Simulation summary

Crystal & Symmetry & System & Theory & Remark & Result \\
\hline
K3Hg(NO2)4(NO3) & Pnma & - & r2SCAN+rVV10 & - & bulk modulus B 24 GPa \\
CoPd₂ZrO₆ & P2/m, no. 10 & - & r2SCAN+U & - & ΔEf -1.63 eV atom⁻¹ \\
CuNiO₃ & R3̄, no. 148 & double counting: following, bands: r2scan, kelvin: 600 & r2SCAN+DMFT at 600 K, paramagnetic & - & largest long-time local moment (z component, paramagnetic DMFT) 0.78 Bohr magnetons; maximum root-mean-square z component of the instantaneous local moment in DMFT 1.19 Bohr magnetons \\
FeSc₂TaS₆ & Imma, no. 74 & - & r2SCAN+rVV10 & - & ΔEf -1.52 eV atom⁻¹ \\
Cu₂Zn₂MnSnO₆ & Pm, no. 6 & start: HSE06 & spin-polarised G₀W₀@HSE06 & - & energy of the lowest unoccupied d state relative to the CBM (G0W0 on HSE06) 3.85 eV \\
Cs₂HgSn & Cmcm, no. 63 & - & HSE & - & calculated band gap 0.74 eV \\
Ti₂GaSi & Pmma, no. 51 & - & r²SCAN & - & net magnetic moment μ 0.00 μB/atom \\
Hf3FeCo2N & F-43m & - & r²SCAN & - & site magnetic moment (max.) 2.64 Bohr magnetons; volume magnetization μ0M 0.57 T; absolute spin polarisation at the Fermi level 6 %; energy of the lowest non-ferromagnetic order relative to the ferromagnetic state 58 meV per magnetic atom \\
Ga2MoO6 & P42/mnm & - & r2SCAN+U & - & ρ_calc 5.93 g cm⁻³ \\
Co₃RhSi₂ & P2₁/m, no. 11 & - & r²SCAN & - & mean atomic volume 11.5 Å3/atom \\
Ti₂Co₂NiCuZnIn & P4/nmm, no. 129 & - & r²SCAN & the magnetic order is undecided & site magnetic moment (max.) 1.33 Bohr magnetons; volume magnetization μ0M 0.00 T; absolute spin polarisation at the Fermi level 0.00 %; energy of the lowest non-ferromagnetic order relative to the ferromagnetic state -3 meV per magnetic atom \\
TaWMn₃Si & P6₃mc, no. 186 & - & r²SCAN & - & ΔEf -0.25 eV atom⁻¹ \\
CuHgO₂ & P2₁/c, no. 14 & - & a learned potential, on a structure that the potential relaxed and DFT didn't & - & MLIP-relaxed volume (no DFT relaxation) 12.58 Å3/atom; MLFF formation energy E_form of the MLFF-optimised structure without DFT re-optimisation -0.571 eV atom⁻¹; ΔE_MLIP vs. competing phases (MLIP-relaxed, not DFT-relaxed) 37 meV/atom \\
Tm2Cr2O7 & I41/a & - & r2SCAN+U & - & mean atomic volume 10.8 Å3/atom \\
Al₂Mo₃O₁₂ (aluminum molybdate) & R3̄c, no. 167 & without spin polarization & r²SCAN & - & ρ_calc 3.25 g cm⁻³; crystal binding energy relative to isolated atoms 5.88 eV atom⁻¹ \\
WNi & P4/nmm, no. 129 & - & r²SCAN & - & mean atomic volume 13.2 Å3/atom \\
ordered Sr₃Zr₀.₅Ti₁.₅TcO₉ & C2/m, no. 12 & bands: r2scan & constrained RPA (on r2SCAN's bands without spin) & - & on-site Coulomb repulsion U in the frontier d bands from constrained RPA 2.1 eV; cRPA Hund's coupling J for the frontier d bands 0.24 eV; cRPA U/W ratio of the frontier d bands 1.95; ratio of the intersite electron-transfer energy cost to the hopping-induced orbital broadening 2.23 \\
AgCuHgSiS₄ & I4̄, no. 82 & - & r²SCAN & - & mean atomic volume 20.7 Å3/atom \\
HgSiS₂F₆ & P1̄, no. 2 & - & HSEsol & - & calculated band gap 1.86 eV \\
Si₃B₁₀C & Cm, no. 8 & - & r²SCAN & - & ΔEf 0.01 eV atom⁻¹ \\
HfCo₂Bi & Fm3̄m, no. 225 & - & r2SCAN+rVV10 & - & calculated band gap 0.00 eV \\
Cs₂NaInBi₂ & Ibam, no. 72 & - & QSGW & - & Eg^dir (QSGW) 1.19 eV \\
TiAu6 & C2/m & - & r²SCAN & - & site magnetic moment (max.) 0.59 Bohr magnetons; volume magnetization μ0M 0.00 T; absolute spin polarisation at the Fermi level 0.00 %; energy of the lowest non-ferromagnetic order relative to the ferromagnetic state -6 meV per magnetic atom \\
K₂Li₂Ti₃Te₆ & R3̄m, no. 166 & - & r²SCAN & - & mean atomic volume 28.0 Å3/atom \\